Computed values

formula & space group & case & theory & remark & result & expt. \\
\hline
α-quartz silica & P3$_2$21, no. 154 & C-H pair ($\mathrm{C_{O}}$–$\mathrm{H_{i}}$), most stable geometry for each charge state & DD-r2SCAN & not checked against measurements & trap level E$_t$ − E$_v$ (0/+1) 3.08 eV; pressure coefficient of ε(+1/0) − E$_V$ 45 meV/GPa; rate of change with pressure of E$_C$ − E$_T$ for the (+1/0) level 84 meV/GPa & - \\
o-hafnium oxide & Pca2$_1$, no. 29 & La incorporated on the Hf sublattice (LaHf) & DD-RSH-CAM & less sure for a partly filled d or f shell; this method missed its lab check & trap level E$_t$ − E$_v$ (-1/0) 1.47 eV; trap depth E$_c$ − E$_t$ (-1/0) 5.63 eV & - \\
C-for-Se substitution in suspended single-layer SnSe with puckered (phosphorene-like) structure & - & - & r2SCAN+rVV10 & one charge is never the lowest in HSE06 (negative U); such values missed their lab check & trap level E$_t$ − E$_v$ (-1/0) 0.58 eV; trap depth E$_c$ − E$_t$ (-1/0) 0.81 eV; (0/-1) transition level referenced to vacuum -4.08 eV & - \\
MgO & Fm-3m & Na on Mg's site next to a vacancy of Mg, in its lowest form at each charge & r²SCAN & one charge would lose its carrier to a band; not checked against measurements & trap level E$_t$ − E$_v$ (0/+1) -0.09 eV; pressure coefficient of ε(+1/0) − E$_V$ -2 meV/GPa; rate of change with pressure of E$_C$ − E$_T$ for the (+1/0) level 64 meV/GPa & - \\
cubic Y2O3 & Ia-3 & P on O's site & HSE & an unsure finite-size correction; the host's gap may be too narrow; not checked against measurements & trap level E$_t$ − E$_v$ (+1/+5) 2.48 eV; trap depth E$_c$ − E$_t$ (+1/+5) 3.17 eV & - \\
wurtzite gallium nitride & - & Si incorporated on the N sublattice (SiN), net spin moment: 1 μB for charge +2, 2 μB for charge +1, metastable defect configuration for charge +1 & HSE & it has rearranged away from the named sites; one charge is never the lowest (negative U); the same atoms are lower as another defect & trap level E$_t$ − E$_v$ (+1/+2) 2.34 eV; trap depth E$_c$ − E$_t$ (+1/+2) 0.88 eV & GaN (P63mc): defect level below the conduction band = 30.4 meV (for Si, donor, from 1s-2p transition at zero field, magneto-optical absorption) \\
Se-site I in free-standing 2H-WSe$_2$ single layer & - & - & dielectric-dependent range-separated hybrid r2SCAN & such values missed their lab check & trap level E$_t$ − E$_v$ (0/+1) 1.52 eV; trap depth E$_c$ − E$_t$ (0/+1) 1.05 eV; (+1/0) transition level referenced to vacuum -4.24 eV; trap level E$_t$ − E$_v$ (-1/0) 2.34 eV; trap depth E$_c$ − E$_t$ (-1/0) 0.24 eV; (0/-1) transition level referenced to vacuum -3.43 eV & - \\
Mo-site Co in free-standing 2H-MoTe$_2$ single layer & - & - & r2SCAN+rVV10 + SOC & such values missed their lab check & trap level E$_t$ − E$_v$ (-1/0) 0.78 eV; trap depth E$_c$ − E$_t$ (-1/0) 0.26 eV; (0/-1) transition level referenced to vacuum -4.17 eV; trap level E$_t$ − E$_v$ (-2/-1) 1.42 eV; trap depth E$_c$ − E$_t$ (-2/-1) -0.38 eV; (-1/-2) transition level referenced to vacuum -3.52 eV & - \\
B-tantalum pentoxide & - & Al incorporated on the Ta sublattice (AlTa) & r2SCAN with HSE06 band edges & the host's gap is unsure; the carriers probably lie mostly on the host's atoms & trap level E$_t$ − E$_v$ (-1/0) 0.90 eV; trap depth E$_c$ − E$_t$ (-1/0) 3.84 eV; trap level E$_t$ − E$_v$ (-2/-1) 1.25 eV; trap depth E$_c$ − E$_t$ (-2/-1) 3.49 eV & - \\
ordered Sc$_{0.125}$Al$_{0.875}$N & Cm, no. 8 & interstitial C atom ($\mathrm{C_{i}}$), alloy with an ordered atomic arrangement & HSE & a lower state may be missing; the host's gap may be too narrow; this method missed its lab check & trap level E$_t$ − E$_v$ (+3/+4) 1.08 eV; trap depth E$_c$ − E$_t$ (+3/+4) 4.29 eV; trap level E$_t$ − E$_v$ (+2/+3) 1.39 eV; trap depth E$_c$ − E$_t$ (+2/+3) 3.99 eV; trap level E$_t$ − E$_v$ (+1/+2) 2.29 eV; trap depth E$_c$ − E$_t$ (+1/+2) 3.08 eV & - \\
cassiterite (tin dioxide) & - & interstitial Ar atom ($\mathrm{Ar_{i}}$) & DD-RSH-CAM & the carriers may be the host's own; a lower state may be missing; the host's gap may be too wide; this method missed its lab check & trap level E$_t$ − E$_v$ (0/+2) 2.54 eV; trap depth E$_c$ − E$_t$ (0/+2) 1.60 eV & - \\
Ir substituting for Pd in freestanding pentagonal-structured monolayer PdS$_2$ & - & - & rev-vdW-DF2 & such values missed their lab check & trap level E$_t$ − E$_v$ (0/+1) -0.30 eV; trap depth E$_c$ − E$_t$ (0/+1) 1.60 eV; (+1/0) transition level referenced to vacuum -6.08 eV; trap level E$_t$ − E$_v$ (-1/0) 0.98 eV; trap depth E$_c$ − E$_t$ (-1/0) 0.32 eV; (0/-1) transition level referenced to vacuum -4.80 eV & - \\
4H-silicon carbide & - & Ag incorporated on the Si sublattice (AgSi), most stable geometry for each charge state & DD-r2SCAN & not checked against measurements & trap level E$_t$ − E$_v$ (0/+1) 0.50 eV; pressure coefficient of ε(+1/0) − E$_V$ 4 meV/GPa; rate of change with pressure of E$_C$ − E$_T$ for the (+1/0) level -1 meV/GPa & - \\
2H-molybdenum disulfide & - & La incorporated on the Mo sublattice (LaMo) & G0W0@r2SCAN + r2SCAN+rVV10 relaxation energies & not converged with the cell's size; less sure for a partly filled d or f shell; a charge may not be stable; not checked against measurements & trap level E$_t$ − E$_v$ (-3/-2) 1.40 eV & - \\
CuAu-ordered Ga$_{0.5}$Al$_{0.5}$As & P$\bar{4}$m2, no. 115 & interstitial C atom ($\mathrm{C_{i}}$), alloy with an ordered atomic arrangement & HSE & a lower state may be missing; this method missed its lab check & trap level E$_t$ − E$_v$ (0/+1) 0.43 eV; trap depth E$_c$ − E$_t$ (0/+1) 1.42 eV & - \\
IGZO (InGaZnO$_4$) & P2/m, no. 10 & Sn-H pair ($\mathrm{Sn_{Ga}}$–$\mathrm{H_{i}}$), ordered cations, spin moment of 1 μB in the +1 charge state and 0 μB in the 0 charge state, with the +1 state in a metastable geometry & HISS & one charge is never the lowest (negative U); the pair isn't bound at some charges; this method missed its lab check & trap level E$_t$ − E$_v$ (0/+1) 1.78 eV; trap depth E$_c$ − E$_t$ (0/+1) 2.27 eV & - \\
C-for-S substitution in suspended single-layer GeS with puckered (phosphorene-like) structure & - & - & r2SCAN+rVV10 + SOC & such values missed their lab check & trap level E$_t$ − E$_v$ (-2/-1) 2.27 eV; trap depth E$_c$ − E$_t$ (-2/-1) -0.31 eV; (-1/-2) transition level referenced to vacuum -3.07 eV & - \\
an adatom of Sn on free-standing monolayer GaS & - & - & HSE & such values missed their lab check & trap level E$_t$ − E$_v$ (+1/+2) 0.38 eV; trap depth E$_c$ − E$_t$ (+1/+2) 2.86 eV; (+2/+1) transition level referenced to vacuum -6.40 eV; trap level E$_t$ − E$_v$ (0/+1) 1.91 eV; trap depth E$_c$ − E$_t$ (0/+1) 1.32 eV; (+1/0) transition level referenced to vacuum -4.86 eV & - \\
C substituting for Te in free-standing monolayer GaTe & - & - & r2SCAN+rVV10 + SOC & such values missed their lab check & trap level E$_t$ − E$_v$ (-1/0) 0.74 eV; trap depth E$_c$ − E$_t$ (-1/0) 0.97 eV; (0/-1) transition level referenced to vacuum -4.66 eV; trap level E$_t$ − E$_v$ (-2/-1) 2.35 eV; trap depth E$_c$ − E$_t$ (-2/-1) -0.64 eV; (-1/-2) transition level referenced to vacuum -3.06 eV & - \\
ordered Ga$_{0.125}$Al$_{0.875}$N & Cm, no. 8 & interstitial Ta atom ($\mathrm{Ta_{i}}$), alloy with an ordered atomic arrangement & r2SCAN with HSE06 band edges & a lower state may be missing; not converged with the cell's size; spin-orbit coupling matters here, and is left out; less sure for a partly filled d or f shell; the host's gap may be too narrow & trap level E$_t$ − E$_v$ (0/+1) 3.63 eV; trap depth E$_c$ − E$_t$ (0/+1) 1.60 eV; trap level E$_t$ − E$_v$ (-1/0) 3.97 eV; trap depth E$_c$ − E$_t$ (-1/0) 1.26 eV & - \\
N substituting for Si in free-standing monolayer MoSi$_2$N$_4$ & - & - & rev-vdW-DF2 & an unsure charge correction; such values missed their lab check & trap level E$_t$ − E$_v$ (-2/-1) 1.98 eV; trap depth E$_c$ − E$_t$ (-2/-1) -0.21 eV; (-1/-2) transition level referenced to vacuum -3.60 eV & - \\
BN & F-43m & Mn on B's site, in its lowest form at each charge & DD-r2SCAN & the spin is unsure; not checked against measurements & trap level E$_t$ − E$_v$ (0/+1) 1.91 eV; pressure coefficient of ε(+1/0) − E$_V$ 13 meV/GPa; rate of change with pressure of E$_C$ − E$_T$ for the (+1/0) level -9 meV/GPa & - \\
O on As's site in free-standing monolayer arsenene (buckled honeycomb) & - & - & r2SCAN+rVV10 & such values missed their lab check & trap level E$_t$ − E$_v$ (0/+1) -0.13 eV; trap depth E$_c$ − E$_t$ (0/+1) 2.05 eV; (+1/0) transition level referenced to vacuum -5.80 eV; trap level E$_t$ − E$_v$ (-1/0) 1.54 eV; trap depth E$_c$ − E$_t$ (-1/0) 0.38 eV; (0/-1) transition level referenced to vacuum -4.13 eV & - \\
β-silicon nitride & - & P-P pair (PSi–PSi), most stable geometry for each charge state & r²SCAN & the pair may not be bound; not checked against measurements & trap level E$_t$ − E$_v$ (0/+2) 2.22 eV; pressure coefficient of ε(+2/0) − E$_V$ 13 meV/GPa; rate of change with pressure of E$_C$ − E$_T$ for the (+2/0) level 1 meV/GPa & - \\